Simulation summary

Crystal & Space group & System & Method & Remark & Result \\
\hline
POF3 on the (0001) surface of ruthenium & - & - & rev-vdW-DF2 & this method missed its lab check on binding energies; some starts fell apart, so it may be short-lived & ΔG of adsorption at 200 °C and a pressure of 10 Pa, harmonic adsorbate model 0.27 eV; ΔG of adsorption at 300 °C and a pressure of 10 Pa, harmonic adsorbate model 0.52 eV; ΔG of adsorption at 400 °C and a pressure of 10 Pa, harmonic adsorbate model 0.76 eV \\
monoclinic ZrO2 & - & In incorporated on the Zr sublattice & HSE06 & this charge state isn't settled & closest indium–oxygen distance, charge state -1 2.11 Å; indium displacement from the lattice site in the -1 charge state 0.05 Å \\
wz-AlN with a cation-site Gd concentration of 16.7% & - & (0001) layer biaxially strained by +2%, one Al40Gd8N48 quasirandom cell, no configurational averaging & r²SCAN+rVV10 & not checked against measurements & unit-cell edge length a 3.292 Å; lattice parameter c 5.027 Å \\
a-SiCN:H with 21 at.% H (modeled as Si46N32C26H28) & - & one CO2 molecule, lowest-energy interstitial site of one cell, centre 2.24 Å from the nearest pristine host atom, shortest contact with the host O···H 2.27 Å & r²SCAN+rVV10 & not checked against measurements; the glass is a bond-switching model; bonds of the glass change; for the intact gas, which may also react with the glass; counted from a lower form of the glass & ΔE_sol (free gas → dissolved state, negative if exothermic) -0.45 eV; ZPE correction to the solution energy 0.02 eV \\
OH-terminated amorphous Al2O3 (7.2 OH nm⁻²) & - & MoOCl4 adsorbed on a full inhibitor layer of bis(dimethylamino)dimethylsilane (bound by SiMe2(NMe2)2 + H* → SiC4H12N* + C2H7N; 1.8 per nm²), 1.11 nm² periodic slab model & rev-vdW-DF2//r²SCAN+rVV10 & not checked against measurements; one patch of a glass that a learned potential made; the slab has a lower form & non-dissociative adsorption energy (negative if bound) -0.67 eV \\
monoclinic HfO2 & - & Li incorporated on the Hf sublattice, charge -2, spin 1/2, about C1 symmetry, nucleus: Hf with 7 O at 2.03 to 2.22 Å, 2.14 Å from the atom with the most spin & PBEsol on HSE06 geometries & this charge is never the stable one & Voronoi atomic spin population ρ -0.012 electrons \\
wurtzite GaN & P6_3mc & Ge-H pair (Ge_Ga–H_i), overall spin moment 1 μB when the defect charge is +1, 0 μB when it is 0, metastable arrangement when it is +1 & DD-r²SCAN & one charge is never the lowest (negative U); the pair isn't bound at some charges; such values missed their lab check & emission bandwidth at 0 K for electron capture by a center of charge +1 0.55 eV \\
HfO2 on InGaZnO4 (both amorphous) & - & mean line of the regular O atoms inside the amorphous InGaZnO4 in a stack & r²SCAN ΔSCF on HSE06 geometries & one small model of the interface & O 1s core-level binding energy referenced to the a-InGaZnO4 VBM (calibrated against one experimental line) 528.61 eV \\
interstitial O in amorphous InGaZnO4 of low density (5.53 g/cm³) & - & at a site where it rests at charge 0 as a peroxide ion, with O bonded to Ga at 1.87 Å, Zn at 1.95 Å, and O bonded to Zn at 1.96 Å, Zn at 2.19 Å & r2SCAN & a learned potential made the glass; not checked against measurements, and a related check on crystals missed; a single hole may be bound too weakly; one site in one model; includes a lasting rearrangement of the glass & effective correlation energy U_eff 0.49 eV \\
Mo substituted at the Ru position in non-crystalline Ru80P20 & - & site-averaged & RPBE on r²SCAN geometries & not checked against measurements; a learned potential made the glass & ΔE_sub, reference: bulk Mo, bulk Ru -0.43 eV \\
gas-phase dissociative electron attachment e⁻ + InMe2(NEtMe) → InMe2 + NEtMe⁻ & - & - & r²SCAN-D4//ωB97X-D3(BJ) & not checked against measurements & thermochemical threshold E_th(0 K) 1.90 eV \\
(2×1)-reconstructed Si(100) carrying one H on every dimer atom & - & etch step (*Ge)2(*GeH)SiF + HF(g) + H2O(g) → (*Ge)(*GeH)SiF2 + *GeH + H2O(g) (HF breaking the Si-Ge back bond, with H2O as the proton's relay; Ge in place of three of the site's Si neighbours), in-plane supercell area: 1.18 nm2 & r²SCAN+rVV10 & the saddle covers only a later part of the step & Si-F separation at the saddle point (bond formed in the reaction) 1.64 Å; O-H separation at the saddle point (bond formed in the reaction) 0.98 Å; Ge-H separation at the saddle point (bond formed in the reaction) 1.92 Å; r(F-H) at the TS, bond broken 1.69 Å; r(O-H) at the TS, bond broken 1.14 Å; r(Si-Ge) at the TS, bond broken 3.15 Å \\
Zn at the coincidence interface between Cu(111) and bilayer graphene & - & interfacial area of 0.66 nm² per solute, 12:13 surface-cell matching, rotated 16.1°, strains of -1.5% and -1.5% applied to the graphene & rev-vdW-DF2 & the same calculation in r2SCAN missed its lab check; an idealized interface, with no sites tried inside the graphene & Rice-Wang work-of-separation change ΔW_sep per segregated atom ending up on the exposed graphene (positive if strengthening) 1.42 eV \\
gas-phase reaction PCl5 → PCl4 + Cl & - & - & a collision-limit estimate on r²SCAN-D4//PBE0-D3(BJ) & not checked against measurements & log₁₀ of the upper-bound high-pressure-limit rate coefficient in s⁻¹ at 200 °C -5.7; log₁₀ of the upper-bound high-pressure-limit rate coefficient in s⁻¹ at 300 °C -1.5; log₁₀ of the upper-bound high-pressure-limit rate coefficient in s⁻¹ at 400 °C 1.4 \\
β-Ga2O3 & - & Be incorporated on the Ga sublattice, charge -1, on the Ga site with 4 O at 1.84 to 1.87 Å, atom: Ga with 4 O at 1.83 to 1.87 Å, 2.9 Å from the defect & r²SCAN ΔSCF & such values missed their lab check, which had only other elements & Ga 2p BE shift referenced to the same crystallographic site in the pristine host -0.41 eV; Ga 2p binding energy minus its site-averaged value in the defect-free lattice -0.37 eV; initial-state Ga 2p binding-energy shift with respect to the corresponding site in the pristine crystal -0.43 eV; screening contribution to the Ga 2p binding-energy shift with respect to the corresponding site in the pristine crystal 0.02 eV \\
gas-phase reaction SiMe3I → SiMe3 + I & - & - & r²SCAN-D4//PBE0-D3(BJ) & - & BDE at 298 K 326.7 kJ mol⁻¹ \\
amorphous Ga-Zn oxide (Ga:Zn = 5:1) & - & Ga atom (bonded to 4 O; 3.63 Å from the defect) at an O vacancy holding two H (charge +2; as one H on metal and a hydroxyl; the missing O was bonded to 2 Ga and 2 Zn; nearest metals Ga at 1.8 Å, Zn at 2.2 Å, Ga at 2.3 Å, Zn at 2.5 Å and Ga at 3.2 Å) & LAK on r²SCAN geometries & such values missed their lab check; a learned potential made the glass & C_Q (e²qQ/h) of ⁷¹Ga 11.1 MHz \\
the gas-phase dissociative electron attachment e⁻ + Ru(allyl)I → Ru(allyl) + I⁻ & - & - & ωB97M-V//ωB97X-D3(BJ) & not checked against measurements & thermochemical threshold E_th(0 K) -0.04 eV \\
Cl-passivated Si0.5Ge0.5(001)-(2×1) strained to the Si lattice constant (−2.0%) & - & reaction H(g) + Cl* → HCl(g) (abstraction by a radical) at a surface Si atom, 2.36 nm² simulation cell & HSE06-D3(BJ)//r²SCAN+rVV10 & not checked against measurements; one random arrangement of the alloy & adsorption energy before reaction, E(adsorbed) − E(separated) -0.01 eV; energy change on going from the separated reactants to the separated products -0.31 eV; reaction energy to the adsorbed product state, referenced to the separated reactants, before desorption -0.62 eV; desorption energy of the gaseous product 0.31 eV \\
second intermediate in the aqueous cleavage of the Si-O bond of Si(OH)3-OAl(OH)3⁻ (a cluster model of a silicate of Al) by HF2⁻ & - & 3 further explicit waters, etchant at 1 mol/L, associative path; at this point: adduct & ωB97M-V/SMD//B3LYP-D4 & continuum solvation is poor at so high a charge & Wiberg bond order (WBO) of the silicon–oxygen bond to the leaving group 0.42; net atomic charge of the silicon centre from intrinsic atomic orbitals 1.91 e; partial charge on the leaving oxygen from intrinsic atomic orbital analysis -0.90 e; Wiberg bond index of the newly formed Si–F bond 0.49 \\
O(2×1)/Mo(110) with threefold-hollow adsorption at θ_O = 0.5 & - & intact adsorbed butanal, θ = 0.89 nm⁻² & r²SCAN on r²SCAN+rVV10 geometries & - & work function of the adsorbate-covered surface 4.77 eV \\
Ir(111) with an adatom & - & reaction Ir* + Hhfac(g) → Ir(hfac)(g) + 0.5 H2(g) at the added Ir atom (originally bonded to 3 Ir), 1.59 nm² cell & rev-vdW-DF2//r²SCAN+rVV10 & not checked against measurements; its electronic state is in doubt & overall ΔE per removed atom 3.39 eV \\
gas-phase dissociation TiEt⁻ → Ti⁻ + C2H5 & - & - & ωB97M-V//ωB97X-D3(BJ) & not checked against measurements & D(0 K) 2.51 eV \\
lone W atom on a substrate-free pristine 1T-TiS2 single layer & - & - & RPBE on r²SCAN+rVV10 geometries & the same calculation in r2SCAN+rVV10 missed its lab check; a lower state that displaces an atom of the sheet isn't counted & depth of the deepest binding site below the free-atom energy (positive if bound) 5.06 eV \\
amorphous In-Ga-Zn-O (In:Ga:Zn = 2:1:1) & - & O atom (bonded to 2 In and 1 Zn; 3.76 Å from the defect) at an O vacancy holding one H (charge -1; as H on metal; the missing O was bonded to 2 In and 2 Zn; nearest metals Zn at 1.5 Å, Zn at 2.1 Å, In at 2.5 Å, In at 2.5 Å and In at 2.9 Å) & r2SCAN & such values missed their lab check; a learned potential made the glass; it may ionize in a larger cell; metals trap two of the electrons, and in HSE06 such forms are almost never as stable as charge +1; includes a lasting rearrangement of the glass & electric quadrupole coupling constant C_Q of the O-17 nucleus 2.86 MHz; electric-field-gradient (EFG) asymmetry η 0.66 \\
amorphous In-Ga-Zn-O (In:Ga:Zn = 4:2:3) & - & O atom (neighbours Zn at 1.80 Å (which has 3 O), In at 2.07 Å (6 O), In at 2.14 Å (6 O)), defect-free quenched configuration #1, spectral broadening 1 eV, measured ZnO peak used as the energy calibration standard & LAK with a full core hole on r²SCAN geometries & such values missed their lab check; a learned potential made the glass & rising-edge energy at 0.25 Mb in the O K-edge absorption spectrum 531.50 eV; normalized first moment of the O K-edge XAS spectrum over 528–548 eV 538.27 eV; O K-edge XANES peak energy (peak 1 of 3) 533.7 eV; E_peak (O K-edge XAS, 2nd of 3 peaks) 537.4 eV; energy of the 3rd of 3 peaks in the O K-edge XAS spectrum 541.3 eV \\
diamond-cubic Ge & Fd-3m & Cr substitutional, N↑ − N↓ equivalent to 3 μB at q = -1 and 4 μB at q = -2 & HSE06 & this level is far from its measurements; such values missed their lab check & structural relaxation energy of the q = -1 state from the atomic positions of the q = -2 state 0.12 eV; Huang–Rhys factor S for relaxation in charge state -1 from the geometry of charge state -2 12; ħω_eff, charge state q = -1, along the -1/-2 configuration coordinate 10 meV; structural relaxation energy of the q = -2 state from the atomic positions of the q = -1 state 0.09 eV; Huang–Rhys factor S for relaxation in charge state -2 from the geometry of charge state -1 11; ħω_eff, charge state q = -2, along the -1/-2 configuration coordinate 8 meV \\
reaction NH2* → NH* + H* on Si-terminated ZrSi2(021) (axes c < a < b) & - & - & rev-vdW-DF2 & - & N-H bond length in the transition state (breaking bond) 1.38 Å; magnitude of the imaginary vibrational wavenumber at the saddle point, slab kept rigid 1315 cm^-1; net atomic Bader charges summed over the adsorbate in the transition state -1.10 e; ZPE(TS) − ZPE(reactant state) -0.18 eV \\
gas-phase reaction BCl2(OEt) → BCl2 + OEt & - & - & a collision-limit estimate on r²SCAN-D4//PBE0-D3(BJ) & not checked against measurements & log₁₀ of the upper-bound high-pressure-limit rate coefficient in s⁻¹ at 200 °C -38.6; log₁₀ of the upper-bound high-pressure-limit rate coefficient in s⁻¹ at 300 °C -28.4; log₁₀ of the upper-bound high-pressure-limit rate coefficient in s⁻¹ at 400 °C -21.3 \\
reaction 3 Rh(Me-amd)(CO)2(g) + 4 SiH4(g) → Rh3Si4(s) + 9/4 HMe-amd(g) + 3/4 CH3NCCH2(g) + 3/4 HCN(g) + 6 CO(g) + 8 H2(g) & - & HMe-amd: N,N'-dimethylacetamidine, Me-amd: N,N'-dimethylacetamidinate & CCSD(T) with measured sublimation enthalpies and rev-vdW-DF2's formation energy of the solid & - & reaction enthalpy ΔH at T = 298 K -3.05 eV \\
dehydrated surface of amorphous SiO2 bearing strained, exposed Si centers and 1.4 free OH groups per square nanometer & - & reaction SiH4 → SiH3* + H*, 1.45 nm² periodic slab model & HSE06-D3(BJ)//r²SCAN+rVV10 & r2SCAN+rVV10 missed its lab check on barriers; one patch of a glass that a learned potential made; the slab has a lower form & E_a from the adsorbed state 0.38 eV; transition-state energy relative to the separated reactants -0.02 eV \\
amorphous In-Ga-Zn-O (In:Ga:Zn = 2:2:1) & - & 11 non-hydroxyl O atoms (those within 4 Å of the defect) at interstitial H (charge -1; as a hydroxyl; nearest metals Zn at 2.3 Å, Zn at 2.4 Å, Ga at 2.7 Å, Zn at 2.7 Å and Ga at 2.7 Å) & r2SCAN & not checked against measurements; a learned potential made the glass; the structure isn't a minimum in HSE06; metals trap two of the electrons, and in HSE06 such forms are almost never as stable as charge +1; without the cell's charged background, about 0.2 eV higher per unit of positive charge & average defect-induced change in the initial-state O 1s binding energy of the same atoms -0.01 eV \\